CuSiO3 (P-1) | r2SCAN+U+rVV10 | bulk elastic modulus 89 GPa
L12 Co3V | r2SCAN | density 8.73 g/cm3 | decomposition energy (negative if stable) 42 meV per atom | cohesive energy 4.75 eV/atom | total DOS at the Fermi energy 0.66 per eV per atom
RuNiW (Pnma) | r2SCAN | heat of formation -0.01 eV/atom
KBaLaTi2ReO9 (P3m1) | r2SCAN+U | decomposition energy (negative if stable) 47 meV per atom
Ta3B (Pmc21) | r2SCAN | mean atomic volume 14.7 Å^3/atom
PbSiH3 (P-3m1) | r2SCAN+rVV10 | density 3.98 g/cm3 | decomposition energy (negative if stable) 145 meV per atom | cohesive energy 2.84 eV/atom | total DOS at the Fermi energy 0.02 per eV per atom
Cu5Co13Y6 (Amm2) | r2SCAN+DMFT at 600 K with a fixed double counting, paramagnetic | PM-state E_gap (DMFT) 0.0 eV | largest instantaneous local magnetic moment along one axis from DMFT 1.48 μB | maximum persistent local magnetic moment along one axis in the paramagnetic state (DMFT) 0.55 μB
Y4As2Se3 (Cc) | r2SCAN+rVV10 | heat of formation -2.00 eV/atom
MnGeO4 (P2/c) | r2SCAN | magnetization M 0.00 μB per atom
LuVBi2 (R-3m) | r2SCAN+rVV10 | maximum local magnetic moment 2.50 μB | magnetisation μ0M 0.00 T | Fermi-level spin polarization magnitude 0.00 % | magnetic energy difference ΔE = E_other − EFM (lowest-energy other order) -15 meV per magnetic atom
PtRh3Mn4 (R-3m) | r2SCAN | heat of formation -0.52 eV/atom
Th3P2N2 (I213) | r2SCAN | magnetization M 0.00 μB per atom